{"compound": "decomposition of surface-bound SiI3CH2CHCH2 to surface-bound CH2CHCH2 and SiI3 on silicon-terminated NiSi2(111)", "method": "harmonic transition-state theory on optB88-vdW//rev-vdW-DF2", "remark": "the same calculation in rev-vdW-DF2 missed its lab check on barriers; only an estimate, as no saddle converged", "log10 of the forward rate constant in s⁻¹ (200 °C)": 3.5, "log10 of the forward rate constant in s⁻¹ (300 °C)": 5.5, "log10 of the forward rate constant in s⁻¹ (400 °C)": 6.8, "log10 of the backward rate constant in s⁻¹ (300 °C, per site at unit coverages)": -0.8, "log10 of the reaction probability per collision from the gas (300 °C)": -2.5}
{"compound": "the gas-phase dissociative ionization e⁻ + GeMe3(SMe) → GeMe2(SMe)⁺ + CH3 + 2 e⁻", "method": "r2SCAN-D4//ωB97X-D3(BJ)", "remark": "not checked against measurements", "thermochemical threshold energy at 0 K [eV]": 9.25}
{"compound": "Ir", "space_group": "No. 225", "system": "in tension along [111], other stresses relaxed", "method": "r²SCAN", "remark": "past the first instability in r2SCAN", "volume change (at 10% tensile strain) [%]": 6.7, "volume change (at 12.5% tensile strain) [%]": 8.4, "volume change (at 15% tensile strain) [%]": 10.0, "volume change (at 17.5% tensile strain) [%]": 11.7, "volume change (at 20% tensile strain) [%]": 13.4, "volume change (at 22.5% tensile strain) [%]": 15.0}
{"compound": "amorphous Si3N4 surface with 4.3 NH2 nm⁻² and 4.3 NH nm⁻²", "system": "full inhibitor layer of acetic acid (bound by AcOH + NH2* → C2H3O2* + NH3), 1.16 nm² cell, 4.3 molecules per nm²", "method": "HSE06-D3(BJ)//r2SCAN+rVV10", "remark": "r2SCAN+rVV10 missed its lab check on layers' densities and losses; one patch of a glass that a learned potential made; the slab has a lower form", "mean reaction energy per molecule [eV]": -0.51, "reaction energy of putting back the most weakly held molecule [eV]": -0.37}
{"compound": "gaseous Mo(C2H4)(CO)3⁺", "system": "doublet, cation of: tricarbonyl(ethylene)molybdenum", "method": "ωB97X-D3(BJ)", "Hirshfeld charge on the Mo atom [e]": 0.58, "Hirshfeld charge on the ethylene ligand [e]": 0.20, "least positive Hirshfeld charge on one carbonyl ligand [e]": 0.03, "most positive Hirshfeld charge on one carbonyl ligand [e]": 0.16, "Hirshfeld spin population on the Mo atom": 0.76, "Hirshfeld spin population on the ethylene ligand": 0.02}
{"compound": "electron-impact ion-pair formation from gas-phase SnH(SiH3) yielding SnH⁺ and SiH3⁻", "method": "r2SCAN-D4//ωB97X-D3(BJ)", "remark": "not checked against measurements", "thermochemical threshold energy at 0 K [eV]": 8.24}
{"compound": "amorphous Al2O3 surface with an OH density of 7.2 nm⁻²", "system": "reaction O-H* + BuCHCH2 → O-(BuCHCH2·H)* (BuCHCH2 = 1-hexene), 1.11 nm² cell", "method": "HSE06-D3(BJ)//r2SCAN+rVV10", "remark": "r2SCAN+rVV10 missed its lab check on barriers; one patch of a glass that a learned potential made; the slab has a lower form", "activation barrier (from the adsorbed state) [eV]": 1.71, "transition-state energy (relative to the separated reactants) [eV]": 0.86}
{"compound": "wurtzite GaN", "space_group": "P63mc", "system": "Na on Ga's site, charge -2, no free-carrier scattering, averaged over directions", "method": "PBEsol (partly with r2SCAN force constants) + T-matrix and Boltzmann transport", "remark": "the same calculation in r2SCAN missed its lab check on dopants that give free carriers; the defect's scattering is probably a little low", "threshold defect concentration (lowering the lattice thermal conductivity at 300 K by 10%) [cm⁻³]": 1.1e+19, "threshold defect concentration (lowering the lattice thermal conductivity at 300 K by 50%) [cm⁻³]": 1.4e+20}